DFT results

Calculations on a surface W atom (bonded to H, O and 10 W, and to S of the adsorbate; 1.1 Å below the adsorbate-free surface's top heavy atom) beside the adsorbed product of the step H2S → SH* + H* (H2S dissociates at a bond to H) on W(110)-(2×1)-O (θ = 1/2, 3-fold hollow sites) (θ = 0.88 nm⁻²) with r2SCAN+rVV10 (remark: the product may have lower forms) yield a bond length W-H of 2.05 Å, a bond length W-O of 2.13 Å, a shortest bond length W-W of 2.69 Å, a longest bond length W-W of 3.26 Å and a bond length W-S (to the adsorbate) of 2.51 Å.